DFT results

1. 4H-SiC, Rh atom occupying a Si lattice site, at the h site of Si, total magnetic moment 0 μ_B for q = +1 and 1 μ_B for q = 0: r2SCAN + one-dimensional multiphonon theory with HSE06 coupling (remark: from an extrapolated curve; other routes probably dominate; such values missed their lab check badly, and real capture can be far faster) electron-capture cross section of the +1 charge state at 300 K, direct multiphonon process 1e-18 cm²
2. gas-phase reaction MoF6 + Si(NH2)4 → Mo(NHSi(NH2)3)F5 + HF, second reactant: a molecular model of an amino group; surface modeled: silicon nitride: ωB97M-V//ωB97X-D3(BJ) quantum tunnelling correction factor at 100 °C from the Eckart model for the highest transition state 1.1, quantum tunnelling correction factor at 200 °C from the Eckart model for the highest transition state 1.1, quantum tunnelling correction factor at 300 °C from the Eckart model for the highest transition state 1, quantum tunnelling correction factor at 400 °C from the Eckart model for the highest transition state 1